Simulation summary

compound & symmetry & system & theory & calculated minimum direct energy gap [eV] & measured \\
\hline
Be1 Hg2 Mg1 S4 & I-42m, no. 121 & - & GLLB-SC & 2.280 & - \\
Mg3 O8 V2 & Cmce, no. 64 & ε_biax = +0.5% in the (100) plane & HSE06 & 4.962 & unstrained Mg3 O8 V2 (Cmce): optical gap 3.85 eV (fundamental absorption boundary, optical absorption) \\
Ba2 Cd1 H6 & Fm-3m, no. 225 & in the Ba2MgH6 lattice & optB88-vdW & 1.784 & - \\
B1 SrO & - & sheared by +2.4% between the [001] and [110] axes & HSE06 & 4.838 & unstrained SrO (NaCl type, Fm-3m): smallest direct gap 5.79 eV (single crystal, 2 K, direct gap at X point) \\